First-principles data

anatase-type ZrO2 | LDA (remark: doubtful: it includes the strain energy of another functional's geometry) | energy relative to the C2/m phase -49.63 meV/atom
cubic TiO | SCAN (remark: doubtful: it includes the strain energy of another functional's geometry) | energy relative to the C2/m phase 262.8 meV/atom